Computed values

In7Sn2 (P-31m), Sb substituting for Sn, 1 in 6 by PET-MAD-S 1.6 (machine-learned potential) => substitution energy 0.10 eV